| compound | symmetry | functional | result |
|---|---|---|---|
| CuNb | P4/mmm | TPSS | density of states N(E) averaged over approximately EF ± 0.2 eV 0.846 states/eV per atom; mean magnitude of the group velocity on the Fermi surface 5.371 10⁵ m/s |
| NiPtZnZr | I-4m2 | DFT-PBEsol | density of states N(E) averaged over approximately EF ± 0.2 eV 0.634 states/eV per atom; mean magnitude of the group velocity on the Fermi surface 4.504 10⁵ m/s |
| GaOSc3 | Pm-3m | DFT (r2SCAN) | density of states N(E) averaged over approximately EF ± 0.2 eV 0.598 states/eV per atom; VRH shear modulus G 72.05 GPa; E_VRH 178.2 GPa; C11 215.5 GPa; C12 61.23 GPa; C44 68.85 GPa |
| InPdAu6 | I4/mmm | hybrid DFT (HSE06) | density of states N(E) averaged over approximately EF ± 0.2 eV 0.250 states/eV per atom |